Simulation summary

Calculations on Pb3GeSe4 (No. 123) with GFN1-xTB (tight binding) yield a bulk modulus of 71 GPa. With PBE+D4, we obtain for bismuth antimonate (BiSbO4) (No. 14) a formation enthalpy of -1.07 eV atom⁻¹. With GGA-PBEsol, we obtain for CrPtTe4 (No. 164) a computed VBM–CBM gap of 0.00 eV. With PET-MAD-S 1.6 (machine-learned potential), we obtain for rhombohedral antimony (No. 166) (+1.5% [11-20] uniaxial strain, lateral dimensions fixed) a strain energy per atom of 1.784 meV per atom and a σ (uniaxial, tension positive) of 1.202 GPa. Calculations on Ge5SiN8 (No. 166) (-0.8% (0001) biaxial strain) with GGA-PBEsol yield a V/N of 9.5 A^3/atom. With AM05, we obtain for rock-salt sodium hydride a computed lowest direct bandgap of 4.568 eV. Calculations on CuIn2SnO6 (No. 187) (+0.5% (0001) biaxial strain) with r²SCAN yield a perpendicular strain ε⊥ along the (0001) normal of -0.521 %. With HSE, we obtain for a nanosheet of tungsten diselenide (WSe2) a computed VBM–CBM gap of 2.22 eV. Calculations on Co4Al3Fe (No. 123) with EAM (force field) yield a lowest q = 0 optical phonon frequency ν_opt (minus sign if imaginary) of 58.80 cm-1. Calculations on NbW7 (No. 229) with GGA-PBEsol yield a computed VBM–CBM gap of 0.00 eV. Calculations on W3GeSi5 (Cm) (-1% biaxial strain in the (010) plane) with GGA-PBEsol yield a unit-cell edge length a of 11.93 Å, a b-axis lattice constant of 4.573 Å, a cell length c of 4.504 Å, a mass density of 10.52 g/cm^3, a ⟨dNN⟩ of 2.574 Å and a minimum first-shell distance around Ge of 2.604 Å. With GGA-PBEsol, we obtain for Y3InN4 (I4/mmm) a unit-cell edge length a of 4.821 Å, a cell length c of 9.607 Å, a mass density of 6.508 g/cm^3 and a ⟨dNN⟩ of 2.387 Å.